DFT results

Q: What does HSE06 ΔSCF on r2SCAN+rVV10 geometries give for a C atom (bonded to H and 2 C, and to Al of the surface) of intact adsorbed thiophene on clean α-Al2O3(0001) surface (coverage = 0.73/nm2) (remark: not checked against measurements)?
A: The core-level C 1s binding-energy shift (relative to C bonded to H and 2 C in gaseous thiophene) is 0.29 eV.